{"compound": "bare Ge(100), with buckled dimers (p(2×2))", "system": "surface Ge atom (bonded to H and 3 Ge; 0.5 Å below the adsorbate-free surface's top heavy atom) beside reacted AsH3 (split into AsH2 (on Ge) and H (on Ge)), coverage 0.78 per nm²", "method": "HSE06 ΔSCF on r2SCAN+rVV10 geometries", "remark": "its lab check passed, but had no case like this; a 3p hole stands in for the 3d one; other products may be lower", "E_B(Ge 3d5/2) (adsorbate-free surface E_vac = 0, calibrated to one experimental line) [eV]": 34.05, "Ge 3d5/2 CLS relative to the substrate component [eV]": 0.23}